First-principles data

Formula	Case	Method	Remark	Result
(Ga, P) co-doped anatase TiO2 (1 Ga_Ti + 1 P_Ti in 8 f.u.)	lowest arrangement found, stress-free, space group P1	r2SCAN+rVV10	not checked against measurements	VBM O fraction 0.95; VBM Ti fraction 0.05; fraction of Ti character at the bottom of the conduction band 0.97
amorphous InGaZnO4 of low density (5.24 g/cm³)	H atom (neighbours Ga at 1.65 Å (which has 3 O), Ga at 1.84 Å (3 O); nearest O at 2.72 and 2.81 Å) at an O vacancy holding one H (charge +1; as H on metal; the missing O was bonded to 2 Ga and 1 Zn; nearest metals Ga at 1.7 Å, Ga at 1.8 Å, Zn at 3.4 Å, Ga at 3.9 Å and In at 3.9 Å)	HSE06 on r2SCAN geometries	such values missed their lab check, which had only other elements; a learned potential made the glass	²H C_Q 0.086 MHz; η (EFG) 0.09